Relaxed structures from a DFT study of atomic H adsorbed on Al/Ir-terminated IrAl(110) precovered with 7.8 CH3 per nm²

They can include metastable forms and reference structures, such as a clean host or a free molecule. Learned potentials proposed many of the starting structures, and made any amorphous part.

A slab (Al32C8H25Ir32), relaxed in rev-vdW-DF2 with the first 32 atoms held:
97
Lattice="10.4141 0 0 -3.4714 9.8185 0 0 0 22.5" pbc="T T F"
Ir 0.868 1.227 6
Al 3.471 1.227 6
Ir 6.075 1.227 6
Al 8.678 1.227 6
Al 0 3.682 6
Ir 2.603 3.682 6
Al 5.207 3.682 6
Ir 7.81 3.682 6
Ir -0.868 6.136 6
Al 1.736 6.136 6
Ir 4.339 6.136 6
Al 6.943 6.136 6
Al -1.736 8.591 6
Ir 0.868 8.591 6
Al 3.471 8.591 6
Ir 6.075 8.591 6
Al 0 0 8.126
Ir 2.603 0 8.126
Al 5.207 0 8.126
Ir 7.81 0 8.126
Ir -0.868 2.455 8.126
Al 1.736 2.455 8.126
Ir 4.339 2.455 8.126
Al 6.943 2.455 8.126
Al -1.736 4.909 8.126
Ir 0.868 4.909 8.126
Al 3.471 4.909 8.126
Ir 6.075 4.909 8.126
Ir -2.603 7.364 8.126
Al 0 7.364 8.126
Ir 2.603 7.364 8.126
Al 5.207 7.364 8.126
Ir 0.896 1.207 10.227
Ir 6.066 1.237 10.209
Ir 2.592 3.696 10.202
Ir 7.823 3.673 10.209
Ir -0.88 6.141 10.209
Ir 4.361 6.121 10.203
Ir 0.871 8.589 10.241
Ir 6.058 8.597 10.203
Al 3.476 1.229 10.294
Al 8.678 1.232 10.3
Al -0.004 3.68 10.3
Al 5.21 3.683 10.303
Al 1.74 6.139 10.3
Al 6.943 6.133 10.303
Al -1.736 8.586 10.294
Al 3.47 8.586 10.3
Ir 2.593 0.008 12.41
Al 5.219 0.006 12.402
Ir 7.804 0.001 12.404
Ir 4.338 2.442 12.393
Al 1.732 2.511 12.367
Al 6.935 2.465 12.415
Ir 9.52 2.473 12.378
Ir 0.865 4.915 12.404
Al 3.468 4.91 12.408
Ir 6.053 4.925 12.399
Al 8.667 4.913 12.415
Ir -2.592 7.369 12.393
Al -0.002 7.35 12.402
Ir 2.601 7.365 12.385
Al 5.205 7.367 12.408
Al 6.889 9.803 12.367
H 1.614 0.699 13.518
C -0.01 9.213 14.355
C 7.521 0.217 14.543
C -0.357 2.093 14.454
C 3.986 2.606 14.531
C 6.478 4.625 14.51
C 0.566 5.11 14.543
C 3.12 6.998 14.468
C 7.551 7.646 14.531
H -0.015 8.136 14.603
H 1.009 9.566 14.599
H 10.013 1.04 14.769
H 0.621 2.487 14.769
H 6.423 3.576 14.836
H 7.449 5.024 14.835
H 3.078 5.945 14.784
H 4.099 7.39 14.785
H 7.557 1.262 14.881
H 3.03 2.169 14.852
H 4.028 3.638 14.904
H -0.406 4.727 14.88
H 0.669 6.143 14.898
H 6.59 7.269 14.904
H -2.763 8.693 14.853
H 3.111 9.594 14.898
H 4.786 2.044 15.038
H 9.296 2.63 15.04
H 1.344 4.517 15.046
H -2.07 7.074 15.038
H 4.869 9.502 15.046
H 5.7 5.176 15.06
H 2.359 7.536 15.053
H -0.67 9.689 15.091

A slab (Al32C8H25Ir32), relaxed in rev-vdW-DF2 with the first 32 atoms held:
97
Lattice="10.4141 0 0 -3.4714 9.8185 0 0 0 22.5" pbc="T T F"
Ir 0.868 1.227 6
Al 3.471 1.227 6
Ir 6.075 1.227 6
Al 8.678 1.227 6
Al 0 3.682 6
Ir 2.603 3.682 6
Al 5.207 3.682 6
Ir 7.81 3.682 6
Ir -0.868 6.136 6
Al 1.736 6.136 6
Ir 4.339 6.136 6
Al 6.943 6.136 6
Al -1.736 8.591 6
Ir 0.868 8.591 6
Al 3.471 8.591 6
Ir 6.075 8.591 6
Al 0 0 8.126
Ir 2.603 0 8.126
Al 5.207 0 8.126
Ir 7.81 0 8.126
Ir -0.868 2.455 8.126
Al 1.736 2.455 8.126
Ir 4.339 2.455 8.126
Al 6.943 2.455 8.126
Al -1.736 4.909 8.126
Ir 0.868 4.909 8.126
Al 3.471 4.909 8.126
Ir 6.075 4.909 8.126
Ir -2.603 7.364 8.126
Al 0 7.364 8.126
Ir 2.603 7.364 8.126
Al 5.207 7.364 8.126
Ir 0.874 1.223 10.241
Ir 6.066 1.239 10.2
Ir 2.605 3.681 10.211
Ir 7.806 3.685 10.205
Ir -0.882 6.141 10.2
Ir 4.333 6.141 10.204
Ir 0.862 8.596 10.228
Ir 6.076 8.59 10.211
Al 3.469 1.225 10.298
Al 8.675 1.223 10.3
Al 0.003 3.687 10.3
Al 5.21 3.69 10.299
Al 1.734 6.125 10.294
Al 6.937 6.131 10.299
Al -1.735 8.594 10.298
Al 3.482 8.597 10.294
Ir -0.855 2.445 12.395
Ir 4.366 2.426 12.395
Al 6.968 2.45 12.41
Al 1.759 2.463 12.412
Al -1.723 4.887 12.41
Ir 0.905 4.882 12.379
Al 3.491 4.881 12.412
Ir 6.108 4.886 12.388
Ir -2.567 7.348 12.395
Al 0.033 7.305 12.373
Ir 2.644 7.335 12.379
Al 5.241 7.355 12.413
Ir -0.834 9.794 12.425
Al 1.802 9.807 12.374
Ir 4.377 9.792 12.378
Al 6.943 9.793 12.413
H 0.151 9.099 13.539
C 1.758 0.595 14.344
C 7.169 0.426 14.398
C 5.52 5.303 14.437
C 0.257 5.367 14.401
C 2.727 7.278 14.54
H 0.74 0.24 14.581
H 1.753 1.674 14.582
C 4.408 2.337 14.557
C 9.535 2.461 14.557
C -2.465 7.334 14.556
H 6.185 0.03 14.693
H 7.175 1.485 14.699
H 4.536 4.918 14.745
H -0.739 5.009 14.702
H 0.305 6.427 14.697
H 5.556 6.359 14.744
H 4.301 1.307 14.917
H 9.431 1.444 14.95
H 2.642 6.251 14.914
H 3.666 7.701 14.913
H -1.528 7.777 14.916
H 5.342 2.746 14.957
H 0.045 2.895 14.95
H 3.582 2.924 14.986
H 8.698 3.053 14.957
H 0.986 4.838 15.034
H 6.27 4.772 15.043
H 7.874 6.317 14.956
H 1.905 7.859 14.987
H 7.122 7.918 14.987
H 4.437 9.734 15.033
H 2.411 0.134 15.094

A slab (Al32C8H25Ir32), relaxed in rev-vdW-DF2 with the first 32 atoms held:
97
Lattice="10.4141 0 0 -3.4714 9.8185 0 0 0 22.5" pbc="T T F"
Ir 0.868 1.227 6
Al 3.471 1.227 6
Ir 6.075 1.227 6
Al 8.678 1.227 6
Al 0 3.682 6
Ir 2.603 3.682 6
Al 5.207 3.682 6
Ir 7.81 3.682 6
Ir -0.868 6.136 6
Al 1.736 6.136 6
Ir 4.339 6.136 6
Al 6.943 6.136 6
Al -1.736 8.591 6
Ir 0.868 8.591 6
Al 3.471 8.591 6
Ir 6.075 8.591 6
Al 0 0 8.126
Ir 2.603 0 8.126
Al 5.207 0 8.126
Ir 7.81 0 8.126
Ir -0.868 2.455 8.126
Al 1.736 2.455 8.126
Ir 4.339 2.455 8.126
Al 6.943 2.455 8.126
Al -1.736 4.909 8.126
Ir 0.868 4.909 8.126
Al 3.471 4.909 8.126
Ir 6.075 4.909 8.126
Ir -2.603 7.364 8.126
Al 0 7.364 8.126
Ir 2.603 7.364 8.126
Al 5.207 7.364 8.126
Ir 0.88 1.212 10.212
Ir 6.058 1.242 10.21
Ir 2.586 3.697 10.208
Ir 7.82 3.676 10.216
Ir 4.369 6.121 10.221
Ir -0.891 6.151 10.218
Ir 0.877 8.581 10.209
Ir 6.073 8.592 10.225
Al 3.463 1.225 10.301
Al 8.679 1.234 10.301
Al -0.002 3.676 10.299
Al 5.204 3.685 10.285
Al 1.737 6.144 10.295
Al 6.943 6.132 10.304
Al -1.736 8.6 10.305
Al 3.454 8.598 10.291
Al 5.086 7.45 12.344
Ir 2.567 0.036 12.386
Al 5.17 0.024 12.418
Ir 7.767 0.039 12.408
Al 10.381 0.034 12.429
Al 1.71 2.473 12.405
Ir 4.32 2.483 12.391
Al 6.922 2.473 12.419
Ir 9.514 2.477 12.387
Al -1.72 4.906 12.38
Ir 0.859 4.923 12.394
Al 3.437 4.936 12.408
Ir 6.037 4.911 12.432
Al -0.02 7.382 12.406
Ir 2.544 7.398 12.373
Ir 7.795 7.403 12.482
H 6.423 6.434 13.217
C 3.167 6.966 14.427
C -0.184 9.472 14.416
C -0.348 2.085 14.462
C 3.967 2.716 14.522
C 6.633 4.363 14.467
C 0.579 5.127 14.537
C 7.538 0.185 14.559
H 4.277 0.067 14.683
H 6.66 3.289 14.718
H 3.109 5.911 14.737
H 4.168 7.324 14.721
C -2.576 7.495 14.658
H -0.168 8.419 14.734
H 10.048 1.028 14.773
H 0.626 2.491 14.773
H 7.608 4.777 14.768
H 7.612 1.218 14.92
H 3.012 2.287 14.855
H 4.001 3.76 14.862
H -0.381 4.726 14.886
H 0.666 6.165 14.883
H 3.114 9.584 14.907
H 4.769 2.177 15.047
H 1.373 4.551 15.036
H 2.442 7.516 15.045
H -2.487 8.531 14.997
H 4.873 9.431 15.04
H 2.561 0.175 15.057
H 9.3 2.604 15.058
H 5.867 4.811 15.116
H -1.729 6.925 15.064
H 6.919 7.072 15.086
